1. orthorhombic CaAuZnGa2 [Imm2], neutral Ca antisite on the Ga site (4-fold site), 25-atom cell: HSE06 average DOS within approximately ±0.4 eV of the Fermi level 0.334 states/eV per atom